DFT results

formula  symmetry  system  theory  remark  result
baddeleyite-type hafnium(IV) oxide  -  nitrogen at the oxygen position next to interstitial lithium, charge 0, on the O site with 4 Hf at 2.14 to 2.25 Å, atom: Li with 4 O at 1.82 to 2.15 Å, 1 N at 2.09 Å and 3 Hf at 2.40 to 2.81 Å, part of the defect  HSE06 ΔSCF on r²SCAN geometries  such values missed their lab check, which had only other elements  Li 1s binding energy minus that of lithium substituting for hafnium in charge state -3 0.52 eV
alpha-quartz SiO2  P3221  C on O's site next to interstitial Li, charge -1, atom: Li with 4 O at 1.76 to 2.19 Å, part of the defect  r²SCAN ΔSCF  such values missed their lab check, which had only other elements  Li 1s core-level binding energy shift relative to interstitial Li in charge state +1 -2.94 eV; Li 1s initial-state CLS vs. Li_i (q = +1) -2.96 eV; final-state contribution to the Li 1s core-level shift relative to interstitial Li in charge state +1 0.02 eV
wurtzite GaN  P63mc  Ge on Ga's site next to Li on Ga's site, charge -1, atom: Li with 4 N at 2.01 to 2.09 Å, part of the defect  HSE06 ΔSCF on r²SCAN geometries  such values missed their lab check, which had only other elements  Li 1s binding energy minus that of lithium substituting for gallium in charge state -2 0.53 eV